Simulation summary

optB86b-vdW on r2SCAN geometries run on columbium carbide [Fm3̄m, no. 225], vacancy-mediated migration of gallium, on Nb's site, paired with a vacancy of Nb (remark: the same calculation in r2SCAN missed its lab check) finished: activation energy of diffusion at a fixed vacancy concentration = 4.40 eV
PBEsol on r2SCAN geometries run on dinickel silicide [Pnma, no. 62], vacancy-mediated migration of ruthenium, on Ni's site, paired with a vacancy of Ni, axes b < a < c (remark: the same calculation in r2SCAN missed its lab check) finished: activation energy of diffusion at a fixed vacancy concentration = 1.38 eV
r2SCAN run on Ti2AlN [P63/mmc], Sc migration by the vacancy mechanism, on Al's site, paired with a vacancy of Al (remark: this method missed its lab check; an upper bound) finished: activation energy of diffusion at a fixed vacancy concentration = 0.83 eV
RPBE on r2SCAN geometries run on AlSc [Pm3̄m, no. 221], vacancy-mediated migration of indium, on Al's site, paired with a vacancy of Al (remark: the same calculation in r2SCAN missed its lab check; an upper bound) finished: activation energy of diffusion at a fixed vacancy concentration = 2.34 eV